Relaxed structures from a DFT study of OOH adsorbed on Ru(0001) precovered with 3.1 Me-amd per nm²

They can include metastable forms and reference structures, such as a clean host or a free molecule. Learned potentials proposed many of the starting structures, and made any amorphous part.

A slab (C20H46N10O2Ru100), relaxed in rev-vdW-DF2 with the first 50 atoms held:
178
Lattice="13.5531 0 0 -6.7765 11.7373 0 0 0 25" pbc="T T F"
Ru 0 1.565 6
Ru 2.711 1.565 6
Ru 5.421 1.565 6
Ru 8.132 1.565 6
Ru 10.842 1.565 6
Ru -1.355 3.912 6
Ru 1.355 3.912 6
Ru 4.066 3.912 6
Ru 6.777 3.912 6
Ru 9.487 3.912 6
Ru -2.711 6.26 6
Ru 0 6.26 6
Ru 2.711 6.26 6
Ru 5.421 6.26 6
Ru 8.132 6.26 6
Ru -4.066 8.607 6
Ru -1.355 8.607 6
Ru 1.355 8.607 6
Ru 4.066 8.607 6
Ru 6.776 8.607 6
Ru -5.421 10.955 6
Ru -2.711 10.955 6
Ru 0 10.955 6
Ru 2.711 10.955 6
Ru 5.421 10.955 6
Ru 1.355 0.782 8.138
Ru 4.066 0.782 8.138
Ru 6.777 0.782 8.138
Ru 9.487 0.782 8.138
Ru 12.198 0.782 8.138
Ru 0 3.13 8.138
Ru 2.711 3.13 8.138
Ru 5.421 3.13 8.138
Ru 8.132 3.13 8.138
Ru 10.843 3.13 8.138
Ru -1.355 5.477 8.138
Ru 1.355 5.477 8.138
Ru 4.066 5.477 8.138
Ru 6.777 5.477 8.138
Ru 9.487 5.477 8.138
Ru -2.711 7.825 8.138
Ru 0 7.825 8.138
Ru 2.711 7.825 8.138
Ru 5.421 7.825 8.138
Ru 8.132 7.825 8.138
Ru -4.066 10.172 8.138
Ru -1.355 10.172 8.138
Ru 1.355 10.172 8.138
Ru 4.066 10.172 8.138
Ru 6.777 10.172 8.138
Ru 5.424 6.271 10.248
Ru 8.134 1.547 10.277
Ru -0.002 1.554 10.266
Ru 2.703 1.567 10.27
Ru 5.419 1.567 10.279
Ru 10.831 1.566 10.276
Ru -1.357 3.925 10.275
Ru 1.356 3.924 10.265
Ru 4.067 3.898 10.272
Ru 6.763 3.918 10.262
Ru 9.495 3.917 10.266
Ru -2.708 6.258 10.275
Ru -0.005 6.263 10.299
Ru 2.707 6.262 10.285
Ru 8.141 6.265 10.278
Ru -4.076 8.605 10.276
Ru -1.349 8.608 10.27
Ru 1.367 8.606 10.295
Ru 4.058 8.602 10.269
Ru 6.785 8.609 10.285
Ru -5.427 10.956 10.27
Ru -2.714 10.951 10.26
Ru 0.005 10.965 10.289
Ru 2.703 10.957 10.277
Ru 5.418 10.952 10.263
Ru 1.325 0.79 12.307
Ru 12.206 0.787 12.302
Ru -0.033 3.099 12.303
Ru 10.843 3.119 12.309
Ru 8.169 3.164 12.295
Ru 4.12 5.455 12.346
Ru 6.79 5.462 12.295
Ru 9.467 5.461 12.318
Ru 0 7.839 12.319
Ru 5.406 7.833 12.301
Ru -4.065 10.197 12.293
Ru -1.364 10.188 12.296
Ru 4.088 10.163 12.303
Ru 4.035 0.774 12.381
Ru 6.711 0.819 12.374
Ru 9.499 0.757 12.416
Ru 5.457 3.098 12.36
Ru 2.647 3.158 12.359
Ru 1.364 5.427 12.38
Ru -1.413 5.496 12.427
Ru -2.688 7.845 12.373
Ru 8.106 7.821 12.398
Ru 1.353 10.19 12.399
Ru 6.777 10.162 12.419
Ru 2.717 7.822 12.456
N 6.118 2.02 14.24
N 2.05 4.263 14.219
H 8.112 2.78 14.338
H 0.303 3.057 14.388
N 4.127 5.243 14.412
O 2.674 7.697 14.394
N -2.41 7.888 14.444
H 4.181 8.943 14.44
N 9.555 0.433 14.499
N 4.076 0.942 14.467
N -1.842 5.648 14.501
N 7.859 7.856 14.492
N 6.867 9.96 14.511
N 1.306 10.372 14.478
H 6.154 5.568 14.616
H 8.99 6.101 14.634
H 0.084 8.675 14.594
H 13.008 0.201 14.694
H 11.207 1.678 14.655
H -1.892 3.579 14.7
H -4.517 11.667 14.651
H -3.75 9.439 14.769
H -2.053 9.953 14.786
C 5.077 1.584 15.028
C 7.225 2.618 14.994
C 0.927 3.747 15.002
C 3.009 4.887 14.988
C -2.011 6.827 15.134
C -2.738 9.14 15.097
C 2.021 11.274 15.15
C 5.23 5.756 15.193
O 3.658 8.549 15.196
C 7.278 8.865 15.157
C 2.949 0.508 15.286
C 10.403 1.301 15.303
C -2.136 4.463 15.301
C 8.419 6.773 15.295
C 0.568 9.399 15.271
C 6.293 11.032 15.316
H 6.965 3.594 15.434
H 0.281 4.559 15.357
H 5.137 6.845 15.35
H 10.341 4.411 15.554
H 2.385 1.366 15.69
H 9.855 2.177 15.697
H 5.271 10.784 15.655
H 7.59 1.942 15.786
H 7.65 6.157 15.792
H 1.26 3.132 15.86
H 1.232 8.826 15.937
H -0.228 9.88 15.867
H 9.098 7.151 16.076
H -3.512 11.601 16.127
H 10.876 0.78 16.151
H -1.568 4.394 16.248
H 5.327 5.247 16.169
H -2.745 9.085 16.199
H 6.911 11.275 16.201
C 2.74 5.199 16.438
C 5.106 1.861 16.511
H 1.706 5.554 16.552
C -1.73 6.906 16.622
H 5.4 2.901 16.708
C 7.068 8.778 16.655
C 1.984 11.254 16.663
H 3.4 5.998 16.788
H -0.946 6.188 16.894
H -1.373 7.902 16.906
H 6.074 9.16 16.924
H 5.844 1.217 17.019
H 4.132 1.688 16.977
H 7.139 7.749 17.019
H 2.642 10.453 17.042
H 0.97 11.035 17.025
H 9.076 0.467 17.105
H 2.863 4.317 17.089
H -2.617 6.674 17.235
H 7.816 9.38 17.2

A slab (C20H46N10O2Ru100), relaxed in rev-vdW-DF2 with the first 50 atoms held:
178
Lattice="13.5531 0 0 -6.7765 11.7373 0 0 0 25" pbc="T T F"
Ru 0 1.565 6
Ru 2.711 1.565 6
Ru 5.421 1.565 6
Ru 8.132 1.565 6
Ru 10.842 1.565 6
Ru -1.355 3.912 6
Ru 1.355 3.912 6
Ru 4.066 3.912 6
Ru 6.777 3.912 6
Ru 9.487 3.912 6
Ru -2.711 6.26 6
Ru 0 6.26 6
Ru 2.711 6.26 6
Ru 5.421 6.26 6
Ru 8.132 6.26 6
Ru -4.066 8.607 6
Ru -1.355 8.607 6
Ru 1.355 8.607 6
Ru 4.066 8.607 6
Ru 6.776 8.607 6
Ru -5.421 10.955 6
Ru -2.711 10.955 6
Ru 0 10.955 6
Ru 2.711 10.955 6
Ru 5.421 10.955 6
Ru 1.355 0.782 8.138
Ru 4.066 0.782 8.138
Ru 6.777 0.782 8.138
Ru 9.487 0.782 8.138
Ru 12.198 0.782 8.138
Ru 0 3.13 8.138
Ru 2.711 3.13 8.138
Ru 5.421 3.13 8.138
Ru 8.132 3.13 8.138
Ru 10.843 3.13 8.138
Ru -1.355 5.477 8.138
Ru 1.355 5.477 8.138
Ru 4.066 5.477 8.138
Ru 6.777 5.477 8.138
Ru 9.487 5.477 8.138
Ru -2.711 7.825 8.138
Ru 0 7.825 8.138
Ru 2.711 7.825 8.138
Ru 5.421 7.825 8.138
Ru 8.132 7.825 8.138
Ru -4.066 10.172 8.138
Ru -1.355 10.172 8.138
Ru 1.355 10.172 8.138
Ru 4.066 10.172 8.138
Ru 6.777 10.172 8.138
Ru 1.35 8.604 10.225
Ru -0.008 1.576 10.266
Ru 2.718 1.569 10.251
Ru 5.423 1.559 10.276
Ru 8.126 1.577 10.278
Ru 10.828 1.566 10.257
Ru -1.358 3.924 10.269
Ru 1.338 3.904 10.258
Ru 4.071 3.911 10.256
Ru 6.776 3.911 10.303
Ru 9.482 3.904 10.293
Ru -2.719 6.27 10.271
Ru -0.011 6.277 10.263
Ru 2.712 6.275 10.275
Ru 5.422 6.257 10.275
Ru 8.13 6.257 10.278
Ru -4.068 8.624 10.283
Ru -1.349 8.615 10.275
Ru 4.063 8.614 10.284
Ru 6.774 8.612 10.269
Ru -5.43 10.935 10.273
Ru 5.429 10.95 10.281
Ru -2.711 10.957 10.274
Ru 0.003 10.962 10.288
Ru 2.707 10.95 10.286
Ru 4.03 0.748 12.346
Ru 1.33 0.81 12.276
Ru 6.816 0.768 12.326
Ru 9.449 0.782 12.313
Ru 12.19 0.775 12.281
Ru 2.716 3.164 12.312
Ru 1.362 5.442 12.336
Ru 4.026 5.449 12.349
Ru 9.503 5.514 12.319
Ru -2.717 7.839 12.313
Ru 5.387 7.797 12.312
Ru 8.166 7.809 12.317
Ru -0.06 3.14 12.362
Ru 5.388 3.08 12.402
Ru 10.897 3.128 12.356
Ru 8.139 3.17 12.429
Ru -1.371 5.521 12.374
Ru 6.778 5.495 12.381
Ru -0.002 7.815 12.357
Ru 2.782 7.8 12.374
Ru 6.763 10.119 12.419
Ru -4.043 10.198 12.357
Ru -1.38 10.205 12.43
Ru 1.363 10.205 12.361
Ru 4.106 10.216 12.404
O 1.42 8.573 13.626
N 3.196 4.364 14.041
H 1.202 0.46 14.182
N -3.516 11.561 14.205
N -1.229 3.082 14.262
H 12.215 0.952 14.379
C 1.953 5.055 14.366
N 5.019 3.041 14.505
N 8.281 3.652 14.492
N -1.428 5.384 14.463
N 6.863 5.493 14.46
N 6.557 9.867 14.511
N -1.553 10.394 14.549
N 4.296 10.411 14.49
H 9.619 2.06 14.601
H 5.779 7.29 14.582
H 2.452 11.395 14.627
H -1.93 7.397 14.695
H -4.938 9.544 14.704
C 2.135 0.526 14.818
H 6.463 1.573 14.855
H 1.248 4.389 14.893
H 2.122 5.978 14.941
H 0.184 9.307 14.924
H 2.358 1.583 15.025
C 12.401 1.836 15.029
C 3.986 3.718 14.959
C -1.234 4.22 15.038
C 7.638 4.641 15.134
C -2.59 11.017 15.061
C 5.991 6.394 15.197
C 5.391 10.024 15.156
C 9.121 2.762 15.285
C -1.509 6.574 15.295
C 7.696 9.36 15.275
C 3.175 10.897 15.294
C 5.746 2.18 15.429
H 5.01 5.932 15.405
H 1.979 8.071 15.36
H 7.645 8.268 15.431
H -0.16 1.681 15.488
C -0.548 9.894 15.479
H -0.504 6.891 15.63
H 1.763 0.037 15.733
H 11.632 1.783 15.82
H 9.909 3.305 15.835
H 2.641 10.082 15.807
H 5.061 1.504 15.96
H 8.534 2.16 16.007
H -0.009 10.727 15.97
H 6.418 6.742 16.15
H 3.504 11.631 16.053
H 6.308 2.751 16.186
H -2.159 6.423 16.176
O 2.182 7.86 16.307
H -0.994 9.256 16.264
H 7.792 9.844 16.263
C 3.607 3.807 16.411
C -0.986 4.14 16.529
H 3.184 4.799 16.625
C 7.802 4.831 16.631
C 5.285 9.766 16.646
C -2.788 11.09 16.559
H 2.828 3.064 16.66
H -0.386 3.263 16.796
H 8.305 5.792 16.833
H 1.334 7.992 16.762
H 3.395 0.22 16.866
H -0.449 5.032 16.874
H 4.284 9.396 16.897
H -3.311 10.183 16.915
H 6.011 9.016 16.976
H 4.466 3.626 17.07
H 8.393 4.039 17.096
H -1.931 4.08 17.098
H 6.827 4.864 17.138
H -1.828 11.141 17.084
H 5.468 10.686 17.229

A slab (C20H46N10O2Ru100), relaxed in rev-vdW-DF2 with the first 50 atoms held:
178
Lattice="13.5531 0 0 -6.7765 11.7373 0 0 0 25" pbc="T T F"
Ru 0 1.565 6
Ru 2.711 1.565 6
Ru 5.421 1.565 6
Ru 8.132 1.565 6
Ru 10.842 1.565 6
Ru -1.355 3.912 6
Ru 1.355 3.912 6
Ru 4.066 3.912 6
Ru 6.777 3.912 6
Ru 9.487 3.912 6
Ru -2.711 6.26 6
Ru 0 6.26 6
Ru 2.711 6.26 6
Ru 5.421 6.26 6
Ru 8.132 6.26 6
Ru -4.066 8.607 6
Ru -1.355 8.607 6
Ru 1.355 8.607 6
Ru 4.066 8.607 6
Ru 6.776 8.607 6
Ru -5.421 10.955 6
Ru -2.711 10.955 6
Ru 0 10.955 6
Ru 2.711 10.955 6
Ru 5.421 10.955 6
Ru 1.355 0.782 8.138
Ru 4.066 0.782 8.138
Ru 6.777 0.782 8.138
Ru 9.487 0.782 8.138
Ru 12.198 0.782 8.138
Ru 0 3.13 8.138
Ru 2.711 3.13 8.138
Ru 5.421 3.13 8.138
Ru 8.132 3.13 8.138
Ru 10.843 3.13 8.138
Ru -1.355 5.477 8.138
Ru 1.355 5.477 8.138
Ru 4.066 5.477 8.138
Ru 6.777 5.477 8.138
Ru 9.487 5.477 8.138
Ru -2.711 7.825 8.138
Ru 0 7.825 8.138
Ru 2.711 7.825 8.138
Ru 5.421 7.825 8.138
Ru 8.132 7.825 8.138
Ru -4.066 10.172 8.138
Ru -1.355 10.172 8.138
Ru 1.355 10.172 8.138
Ru 4.066 10.172 8.138
Ru 6.777 10.172 8.138
Ru 1.35 3.907 10.249
Ru 2.715 6.249 10.244
Ru -0.001 1.558 10.262
Ru 2.719 1.574 10.268
Ru 5.426 1.585 10.294
Ru 8.138 1.555 10.28
Ru 10.84 1.561 10.277
Ru -1.351 3.917 10.277
Ru 4.072 3.902 10.273
Ru 6.76 3.897 10.287
Ru 9.492 3.919 10.265
Ru -2.707 6.261 10.275
Ru -0.019 6.252 10.262
Ru 5.423 6.275 10.264
Ru 8.146 6.265 10.281
Ru -4.071 8.604 10.278
Ru -1.354 8.613 10.268
Ru 1.355 8.627 10.268
Ru 4.076 8.61 10.25
Ru 6.788 8.599 10.289
Ru -5.413 10.954 10.265
Ru -2.705 10.953 10.262
Ru 0.005 10.965 10.293
Ru 2.712 10.959 10.302
Ru 5.422 10.955 10.27
Ru 1.337 0.799 12.293
Ru 12.225 0.809 12.307
Ru -0.009 3.115 12.303
Ru 10.848 3.126 12.312
Ru 8.187 3.161 12.303
Ru 4.114 5.448 12.322
Ru 1.332 5.526 12.329
Ru 6.814 5.486 12.291
Ru 9.479 5.456 12.32
Ru 0.065 7.814 12.339
Ru 2.647 7.754 12.321
Ru 4.094 10.101 12.34
Ru -4.042 10.197 12.294
Ru -1.335 10.177 12.304
Ru 4.048 0.763 12.378
Ru 6.729 0.839 12.376
Ru 9.515 0.769 12.397
Ru 2.67 3.158 12.382
Ru -1.41 5.472 12.427
Ru -2.673 7.84 12.368
Ru 8.134 7.823 12.407
Ru 5.359 7.856 12.354
Ru 1.356 10.219 12.422
Ru 6.828 10.182 12.373
Ru 5.404 3.14 12.55
O 1.394 6.981 13.764
O 4.582 8.905 14.127
N 4.671 4.621 14.222
N 6.182 1.822 14.279
H 8.006 2.917 14.413
H 6.692 5.198 14.38
N -2.339 7.881 14.43
H 3.743 8.47 14.388
N 9.659 0.52 14.469
N 4.116 0.784 14.463
N 2.636 3.541 14.461
N -1.651 5.672 14.513
N 7.947 7.931 14.501
N 7.014 10.065 14.459
N 1.556 10.348 14.517
H 2.159 0.076 14.607
H 13.168 0.313 14.601
H 10.274 2.494 14.649
H -3.555 9.552 14.598
H 0.783 2.614 14.742
H 9.055 6.162 14.696
H -1.423 3.617 14.786
H 0.093 8.881 14.759
C 3.528 4.381 14.945
C 5.729 5.338 14.93
H 5.539 6.421 15.014
H -1.858 9.877 15.026
C 5.17 1.299 15.054
C 7.269 2.403 15.069
H 0.824 4.352 15.148
C -1.855 6.851 15.121
C 7.38 8.97 15.13
C -2.668 9.125 15.099
C 2.341 11.233 15.139
C 10.343 1.558 15.228
C 1.391 3.41 15.201
C 6.389 11.135 15.221
C 2.966 0.409 15.277
C 8.505 6.871 15.337
H 11.416 1.349 15.379
C -1.658 4.503 15.387
C 0.85 9.392 15.364
H 5.34 10.882 15.455
H 7.827 1.628 15.61
H 6.913 3.159 15.785
H 10.895 4.357 15.842
H 1.512 8.598 15.76
H 2.6 1.26 15.871
H 5.915 4.911 15.934
H 7.734 6.296 15.878
H 2.306 5.737 16.027
H -3.592 11.312 15.966
H 9.205 7.265 16.091
H 9.882 1.751 16.214
H -0.926 4.561 16.211
C 3.232 5.162 16.203
H -2.934 8.992 16.163
H 0.347 9.892 16.213
H 6.928 11.373 16.158
H 1.554 3.153 16.266
H 4.023 5.871 16.459
C 5.273 1.361 16.558
C -1.523 6.984 16.594
C 7.131 8.916 16.624
C 2.63 11.055 16.617
H -0.595 6.438 16.814
H 6.125 9.295 16.848
H 6.268 1.049 16.903
H 5.115 2.392 16.919
H -1.365 8.028 16.881
H 2.699 9.989 16.867
H 3.576 11.529 16.898
H 4.528 0.721 17.04
H 7.204 7.898 17.016
H 3.058 4.504 17.068
H -2.313 6.564 17.239
H 7.853 9.541 17.178
H 1.835 11.487 17.25

A slab (C20H46N10O2Ru100), relaxed in rev-vdW-DF2 with the first 50 atoms held:
178
Lattice="13.5531 0 0 -6.7765 11.7373 0 0 0 25" pbc="T T F"
Ru 0 1.565 6
Ru 2.711 1.565 6
Ru 5.421 1.565 6
Ru 8.132 1.565 6
Ru 10.842 1.565 6
Ru -1.355 3.912 6
Ru 1.355 3.912 6
Ru 4.066 3.912 6
Ru 6.777 3.912 6
Ru 9.487 3.912 6
Ru -2.711 6.26 6
Ru 0 6.26 6
Ru 2.711 6.26 6
Ru 5.421 6.26 6
Ru 8.132 6.26 6
Ru -4.066 8.607 6
Ru -1.355 8.607 6
Ru 1.355 8.607 6
Ru 4.066 8.607 6
Ru 6.776 8.607 6
Ru -5.421 10.955 6
Ru -2.711 10.955 6
Ru 0 10.955 6
Ru 2.711 10.955 6
Ru 5.421 10.955 6
Ru 1.355 0.782 8.138
Ru 4.066 0.782 8.138
Ru 6.777 0.782 8.138
Ru 9.487 0.782 8.138
Ru 12.198 0.782 8.138
Ru 0 3.13 8.138
Ru 2.711 3.13 8.138
Ru 5.421 3.13 8.138
Ru 8.132 3.13 8.138
Ru 10.843 3.13 8.138
Ru -1.355 5.477 8.138
Ru 1.355 5.477 8.138
Ru 4.066 5.477 8.138
Ru 6.777 5.477 8.138
Ru 9.487 5.477 8.138
Ru -2.711 7.825 8.138
Ru 0 7.825 8.138
Ru 2.711 7.825 8.138
Ru 5.421 7.825 8.138
Ru 8.132 7.825 8.138
Ru -4.066 10.172 8.138
Ru -1.355 10.172 8.138
Ru 1.355 10.172 8.138
Ru 4.066 10.172 8.138
Ru 6.777 10.172 8.138
Ru 1.337 8.607 10.24
Ru 0.017 1.57 10.271
Ru 2.699 1.573 10.293
Ru 5.423 1.555 10.26
Ru 8.129 1.574 10.265
Ru 10.829 1.575 10.26
Ru -1.351 3.917 10.276
Ru 1.345 3.884 10.261
Ru 4.071 3.904 10.274
Ru 6.777 3.908 10.299
Ru 9.49 3.912 10.288
Ru 8.125 6.245 10.28
Ru -2.711 6.265 10.278
Ru -0.01 6.277 10.273
Ru 2.72 6.278 10.278
Ru 5.429 6.253 10.288
Ru -4.061 8.618 10.267
Ru -1.353 8.602 10.267
Ru 4.061 8.598 10.265
Ru 6.767 8.605 10.281
Ru 5.435 10.948 10.266
Ru -5.427 10.956 10.3
Ru -2.724 10.959 10.265
Ru 0.015 10.968 10.279
Ru 2.706 10.953 10.281
Ru 9.472 0.746 12.313
Ru 4.082 0.78 12.3
Ru 6.804 0.768 12.313
Ru 12.161 0.764 12.274
Ru 1.334 5.449 12.273
Ru 4.042 5.405 12.327
Ru 9.51 5.498 12.312
Ru 5.347 7.818 12.345
Ru 8.128 7.797 12.291
Ru 4.077 10.229 12.302
Ru 1.375 0.734 12.415
Ru -0.044 3.13 12.375
Ru 5.391 3.076 12.393
Ru 8.159 3.138 12.399
Ru 2.705 3.164 12.351
Ru 10.902 3.152 12.361
Ru -1.34 5.512 12.389
Ru 6.821 5.464 12.419
Ru -0.038 7.819 12.353
Ru 2.775 7.806 12.41
Ru -2.734 7.859 12.352
Ru -4.035 10.121 12.366
Ru -1.359 10.225 12.381
Ru 1.37 10.247 12.374
Ru 6.737 10.19 12.396
O 1.31 8.625 13.566
O 4.07 7.718 14.103
N -1.333 3.066 14.239
N 3.343 4.496 14.25
N -3.412 8.998 14.238
H 11.94 0.956 14.331
H 1.656 5.816 14.275
H 8.15 8.233 14.264
H 4.108 6.792 14.413
N 1.569 0.256 14.472
H 9.539 1.681 14.534
N 5.127 3.036 14.489
N 8.329 3.389 14.478
N -1.24 5.367 14.479
N 7.132 5.385 14.515
N -1.399 10.108 14.491
N 6.587 10.49 14.476
H 3.196 1.536 14.563
H 4.571 9.883 14.574
H 6.585 1.563 14.671
H 6.25 7.264 14.721
H -1.213 7.431 14.676
H 0.402 11.137 14.758
C -4.501 8.303 14.922
C 12.286 1.802 14.97
C -1.199 4.178 15.036
C 2.243 5.158 14.963
C -2.417 9.489 15.05
C 4.183 3.759 15.05
C 7.811 4.421 15.15
C -6.047 11.196 15.138
C 2.595 0.924 15.249
C 9.086 2.403 15.235
H 9.334 7.281 15.232
C 5.434 10.036 15.245
H -0.241 1.581 15.288
C 5.837 2.058 15.304
C -1.111 6.548 15.319
C -0.284 10.509 15.343
H 1.543 4.433 15.408
C 6.541 6.419 15.352
H 5.149 1.284 15.681
H 2.593 5.859 15.745
H 5.597 9.065 15.743
H 0.297 9.628 15.671
H 3.272 0.214 15.759
H 11.61 1.771 15.842
H 9.904 2.866 15.808
H -0.12 6.611 15.807
H -4.892 8.865 15.787
H 8.454 1.819 15.933
H 5.628 6.059 15.868
H 2.161 1.597 16.016
H 5.121 10.777 16.001
H -1.892 6.579 16.098
H 7.226 6.798 16.131
H 6.363 2.506 16.163
H -0.616 11.075 16.231
C 3.965 3.778 16.545
C -0.988 4.01 16.523
C -2.441 9.294 16.55
H -0.257 3.215 16.73
C 7.992 4.525 16.654
C -5.976 11.119 16.651
H 2.943 3.464 16.805
H 4.088 4.8 16.939
H 8.715 5.322 16.902
H -3.198 8.575 16.877
H -1.462 8.941 16.903
H -1.926 3.72 17.028
H -0.631 4.933 16.989
H 7.063 10.23 17.034
H -4.933 11.085 16.992
H 0.34 0.267 17.124
H 4.665 3.124 17.073
H 8.359 3.596 17.097
H -2.635 10.25 17.067
H 7.047 4.785 17.151
